amorphous SiO2 surface with an OH density of 4.1 nm⁻², reaction [C6H5O3P]H* + MoCl5 → [C6H5O3P]MoCl4* + HCl at a full inhibitor layer of phenylphosphonic acid (bound by PhPO3H2 + OH* → PC6H6O3* + H2O; 3.4 per nm²), 1.45 nm² periodic slab, gas held at 10 Pa by transition-state theory on r²SCAN+rVV10 (remark: not checked against measurements; a chelated product may be lower; from a constrained structure, not a true saddle; one patch of a glass that a learned potential made; the products lie above the transition state; the slab has a lower form; with estimated vibrations) → log10(net TOF / s⁻¹) at 250 °C, without competing reactions -5.7, log10(net TOF / s⁻¹) at 400 °C, without competing reactions -4.1, log10(net TOF / s⁻¹) at 550 °C, without competing reactions -3.0